Simulation summary

GGA-PBEsol predicts that a (11-20) slab of CdMg2S5Zn2 (R3m) (3.9 Å slab) has an average distance from each atom to its closest neighbor of 2.305 angstrom, a film thickness t from the outermost nuclear positions of 2.417 angstrom and a shortest interatomic distance of 2.201 angstrom.
HSE06@PBE predicts that a (111) slab of frankdicksonite (BaF2) (7.2 Å slab) has a valence band maximum below the vacuum level of 8.95 eV.
PET-OMat-S (machine-learned potential) gives Si_{C}[0] (site 4 of 6) in C6Si5Ti (P3m1) (48-site supercell, all Δμ = 0 relative to the elemental phases) a formation energy E_f of 3.62 eV.
r2SCAN+D3(BJ) gives Hf_{Th} in Th3Y (Pm-3m) (1-in-24 replacement) an average DOS within approximately ±0.4 eV of the Fermi level of 1.452 states/eV per atom.
PET-OMat-S (machine-learned potential) predicts that the (001) surface of orthorhombic PtSi (Pnma) (8.9 Å film) has a surface energy γ of 1.36 J/m^2.
GGA-PBE predicts that Mo_{Ti} in C54 Si2Ti (1-in-12 replacement) (remark: doubtful: it includes the strain energy of another functional's geometry) has a substitution energy E_sub of 0.25 eV.
PBE+D3(BJ) gives a two-dimensional crystal of 4H-S2Sn (2-layer-thick film) a conduction band minimum below the vacuum level of 5.25 eV. As measured, S2Sn (P-3m1) has an electron affinity of 4.2 eV.
GGA-PBE gives Cl substituting for Se in ZrSe2 (P-3m1) (under +0.75% of biaxial strain in the (0001) plane, 1 in 18) (remark: doubtful: it includes the strain energy of another functional's geometry) a substitution energy E_sub of -0.81 eV.
DFT-LDA gives Al2AsGa4P3Sb2 (Cm) a direction-averaged hole mass m_h (harmonic mean) of 0.173 m_e and an excess enthalpy over a mechanical mixture of Cm Ga4Al2P3As3 and Cm Ga4Al2P3Sb3 of 1.504 meV/atom.
GGA-PBEsol gives a (010) slab of O4TiZr (P21/m) (7.2 Å slab) a surface energy γ of 0.75 J/m^2.
r²SCAN gives a two-dimensional crystal of AsGe a valence band maximum below the vacuum level of 5.50 eV.
LAK gives Sr_{Ca} (5-fold site) in AlBiCa4 (P4mm) (1-in-16 replacement) (remark: doubtful) an average DOS within approximately ±0.4 eV of the Fermi level of 0.584 states/eV per atom.